We ran r²SCAN with semicore states on the 36 Ga atoms in non-crystalline Ga-Zn oxide of metal composition Ga:Zn = 1:1 (defect-free, quenched sample 4) (remark: such values missed their lab check; a learned potential made the glass) and found that its all-site mean magnitude of C_Q (eQV_zz/h) for ⁷¹Ga is 17.3 MHz, its average absolute nuclear quadrupole coupling constant (C_Q) of ⁷¹Ga for the 28 sites with 4-fold oxygen coordination is 17.7 MHz and its average absolute nuclear quadrupole coupling constant (C_Q) of ⁷¹Ga for the 8 sites with 5-fold oxygen coordination is 15.9 MHz.
When amorphous In-Ga oxide (In:Ga = 3:1) (defect-free) is calculated with r2SCAN (remark: such values missed their lab check; a learned potential made the glass), the mean size of the quadrupole coupling C_Q of ⁷¹Ga, highest of 8 quenched samples is 18.3 MHz and the 1σ of the mean absolute ⁷¹Ga C_Q over 8 quenched samples is 1.3 MHz.